Computed values

| Formula | System | Theory | Remark | Equilibrium charge state over the entire bandgap of amorphous InGaZnO₄ [e] |
|---|---|---|---|---|
| interstitial H near the interface of a-SiO₂ on a-InGaZnO₄ (interface model 2) | 4.0 Å into the amorphous SiO2 from interface 2, bonded to 1 O at charge +1, bonded to 1 Si at charge -1 | HSE06 | one site in one model; shallow levels aren't counted; its depth differs with its charge | 1 |